First-principles data

intermetallic BaAg2Ga3 (space group P6/mmm, No. 191) by PET-OMat-S (machine-learned potential) => wavenumber of the lowest-lying optical phonon at the Brillouin zone centre (negative if imaginary) 50.22 1/cm
Tl2HSBr (space group P4mm, No. 99) by DFT (LDA) => direction-averaged hole mass mh (harmonic mean) 0.234 m_0
intermetallic ScGaAl (space group P-6m2, No. 187) by DFT-r2SCAN => formation energy -0.6 eV/atom
LiRuF6 (lithium ruthenium fluoride) (space group P312, No. 149), (0001) biaxial strain, ε = -1.2% by DFT-r2SCAN (remark: without LO-TO splitting) => highest optical phonon frequency at Γ 658 1/cm
Mg6HgSe3Te4 (space group R3m, No. 160) by DFT-PBEsol => direction-averaged hole mass mh (harmonic mean) 0.242 m_0
Ca2STe (space group P4/mmm, No. 123) by DFT-PBEsol => wavenumber of the lowest-lying optical phonon at the Brillouin zone centre (negative if imaginary) 67.12 1/cm
L12 Mn3Ge (space group Pm-3m, No. 221), under uniaxial strain of -1.2% in the [001] direction by r2SCAN+SOC => magnetic moment 2.3 μ_B/atom; vs measured: unstrained Mn3Ge (D0_22, I4/mmm): saturation moment per atom = 0.23 μB (298 K, composition Mn3.4Ge)
Ag2SiS3 (space group Cc, No. 9) by DFT-r2SCAN => formation energy -0.5 eV/atom
intermetallic Pd2AuAl (space group P4/mmm, No. 123) by DFT-PBEsol => bulk modulus K 179 GPa
CsK3Cl4 (space group Cmmm), +1.5% biaxial strain in the (010) plane by DFT-PBEsol => energy difference ΔE with respect to the unstrained lattice 1.888 meV/atom, mean in-plane stress (negative in compression) 0.580 GPa
intermetallic Ta3NbRh4 (space group I4/mmm, No. 139) by PET-OMat-S (machine-learned potential) => formation energy -0.5 eV/atom
V2NiPt2Pd (space group Pmm2) by HSE12 => DOS within ~0.4 eV of EF 0.490 states/eV per atom, highest Γ-point phonon frequency of the simulation cell 275.0 1/cm
Ti4SiC2S (space group P-6m2, No. 187) by DFT-r2SCAN => a 3.128 angstrom, unit cell dimension c 11.99 angstrom, crystallographic density Dx 4.507 g cm⁻³, nearest-neighbor distance averaged over all atoms 2.250 angstrom
HgZn3Te4 (mercury zinc telluride) (space group Cm, No. 8) by r2SCAN+D3(BJ) => me* 0.09 m_0
Rb3SO4F (space group P-43m, No. 215) by SevenNet-l3i5 (machine-learned potential) => longitudinal sound speed in the polycrystalline material 3.657 km/s, shear sound speed (polycrystalline) 2.052 km/s, elastic-constant Debye temperature TD 247.6 K
RbKLiBi (space group P21/m) by DFT-r2SCAN => V/N 39 A^3/atom